DFT results

Formula & Space group & Functional & Onset of direct absorption at 1 per μm [eV] & Calculated onset above band gap [eV] & Onset of direct absorption at 10 per μm [eV] & Direct absorption at 589 nm [per μm] & Efficiency of an ideal solar cell 0.5 μm thick by direct absorption [%] \\
\hline
Gd$_4$Zr$_3$O$_{12}$ & P$\bar{1}$ & r2SCAN shifted to the HSE06 gap & 5.79 & 0.15 & 6.22 & 0.00 & 0.0 \\
Cu(O$_2$)(SeO$_3$) & P2$_1$/c & r2SCAN shifted to the HSE06 gap & 3.39 & 0.02 & 3.48 & 0.00 & 1.8 \\
Na$_3$LiPb$_2$O$_6$ & C2/m & r2SCAN shifted to the HSE06 gap & 3.09 & 0.36 & 3.54 & 0.00 & 3.6 \\
Tl$_2$Ca(CO$_3$)$_2$ & R$\bar{3}$m & r2SCAN+rVV10 shifted to the HSE06 gap & 4.95 & 0.02 & 5.00 & 0.00 & 0.0 \\
KLiPbF$_4$ & P2$_1$/m & r2SCAN shifted to the HSE06 gap with spin–orbit coupling & 5.36 & 0.02 & 5.40 & 0.00 & 0.0 \\
K2SrCeF8 & I-4m2 & r2SCAN shifted to the HSE06 gap & 4.86 & 0.11 & 4.99 & 0.00 & 0.0 \\
Li$_4$Ge$_5$O$_{12}$ & P$\bar{1}$ & r2SCAN shifted to the HSE06 gap & 5.30 & 0.22 & 6.33 & 0.00 & 0.0 \\
TiO(SeO$_4$) & C2/c & r2SCAN shifted to the HSE06 gap & 4.43 & 0.07 & 4.64 & 0.00 & 0.0 \\
Na2S2O8 & P-1 & r2SCAN shifted to the HSE06 gap & 6.45 & 0.10 & 7.44 & 0.00 & 0.0 \\
Sr5CaAl2O8F2 & Fmm2 & r2SCAN shifted to the HSE06 gap & 6.45 & 0.45 & 7.17 & 0.00 & 0.0 \\
C$_4$H$_4$BrCu$_3$N$_6$ & P$\bar{1}$ & r2SCAN+rVV10 shifted to the HSE06 gap & 3.57 & 0.12 & 4.19 & 0.00 & 1.0 \\
C12H8Br2MnN4 & Pnnm & r2SCAN+rVV10 shifted to the HSE06 gap & 2.82 & 0.05 & 4.86 & 0.00 & 5.5 \\
ZrH$_2$Cl$_6$ & C2/c & r2SCAN+rVV10 shifted to the HSE06 gap & 4.83 & 0.13 & 5.09 & 0.00 & 0.0 \\
MgZnSi$_2$O$_6$ & C2/c & r2SCAN shifted to the HSE06 gap & 6.48 & 0.48 & 7.58 & 0.00 & 0.0 \\
Li5NiF8 & Cmmm & r2SCAN+U shifted to the HSE06 gap & 4.48 & 1.18 & 5.25 & 0.00 & 0.0 \\
RbKMnBr$_4$ & P2$_1$/m & r2SCAN+U+rVV10 shifted to the HSE06 gap & 5.07 & 0.21 & 5.89 & 0.00 & 0.0 \\